First-principles data

Within r²SCAN, AuRhS2 in C2/c is found to have a mean Au Bader volume of 24.1 Å3, a mean Rh Bader volume of 13.8 Å3 and a mean S Bader volume of 18.0 Å3. Within HSE, Fe2CrO4 in P41 is found to have a calculated band gap Eg of 1.75 eV.